Formula	Space group	Functional	Result
WNi3Zn2	P4/mmm	r²SCAN	elastic stiffness constant C$_{11}$ 348 GPa; elastic stiffness constant C$_{12}$ 114 GPa; elastic stiffness constant C$_{13}$ 161 GPa; elastic stiffness constant C$_{33}$ 238 GPa; elastic stiffness constant C$_{44}$ 137 GPa; elastic stiffness constant C$_{66}$ 64.5 GPa
BaSr14Mg	Amm2	r²SCAN	elastic stiffness constant C$_{44}$ 3.9 GPa; elastic stiffness constant C$_{55}$ 4.9 GPa; elastic stiffness constant C$_{66}$ 5.3 GPa
GaSe$_2$	P-1, No. 2	r2SCAN+rVV10	elastic stiffness constant C$_{44}$ 16.0 GPa; elastic stiffness constant C$_{55}$ 11.5 GPa; elastic stiffness constant C$_{66}$ 8.8 GPa; elastic stiffness constant C$_{14}$ 1.8 GPa; elastic stiffness constant C$_{15}$ 0.3 GPa; elastic stiffness constant C$_{16}$ 0.7 GPa
Nb$_6$Mo$_5$Ir	Immm, No. 71	r²SCAN	elastic stiffness constant C$_{11}$ 356 GPa; elastic stiffness constant C$_{12}$ 143 GPa; elastic stiffness constant C$_{13}$ 201 GPa; elastic stiffness constant C$_{22}$ 417 GPa; elastic stiffness constant C$_{23}$ 140 GPa; elastic stiffness constant C$_{33}$ 362 GPa
MoFe4Ru	F-43m	r²SCAN	elastic stiffness constant C$_{11}$ 285 GPa; elastic stiffness constant C$_{12}$ 151 GPa; elastic stiffness constant C$_{44}$ 106 GPa
TiFe6Si6	P6/mmm	r²SCAN	elastic stiffness constant C$_{11}$ 323 GPa; elastic stiffness constant C$_{12}$ 84.0 GPa; elastic stiffness constant C$_{13}$ 76.6 GPa; elastic stiffness constant C$_{33}$ 418 GPa; elastic stiffness constant C$_{44}$ 108 GPa
Mg$_2$Ag$_3$Zn$_4$	C2/m, No. 12	r²SCAN	elastic stiffness constant C$_{44}$ 43.8 GPa; elastic stiffness constant C$_{55}$ 27.3 GPa; elastic stiffness constant C$_{66}$ 37.3 GPa; elastic stiffness constant C$_{15}$ 24.8 GPa; elastic stiffness constant C$_{25}$ 7.5 GPa; elastic stiffness constant C$_{35}$ -28.6 GPa
BaPt(AsO$_4$)$_2$	C2/m, No. 12	r²SCAN	elastic stiffness constant C$_{46}$ -15.4 GPa
TiV$_2$Mn	Immm, No. 71	r²SCAN	elastic stiffness constant C$_{44}$ 109 GPa; elastic stiffness constant C$_{55}$ 67.9 GPa; elastic stiffness constant C$_{66}$ 8.5 GPa
FePt6In	P4/mmm	r²SCAN	elastic stiffness constant C$_{11}$ 307 GPa; elastic stiffness constant C$_{12}$ 200 GPa; elastic stiffness constant C$_{13}$ 192 GPa; elastic stiffness constant C$_{33}$ 308 GPa; elastic stiffness constant C$_{44}$ 89.7 GPa; elastic stiffness constant C$_{66}$ 100 GPa
Zr$_6$PtIn	Pm-3, No. 200	r²SCAN	elastic stiffness constant C$_{11}$ 208 GPa; elastic stiffness constant C$_{12}$ 71.5 GPa; elastic stiffness constant C$_{44}$ 32.5 GPa
MgSe2O7	P-1	r²SCAN	elastic stiffness constant C$_{45}$ -11.0 GPa; elastic stiffness constant C$_{46}$ -4.0 GPa; elastic stiffness constant C$_{56}$ 3.4 GPa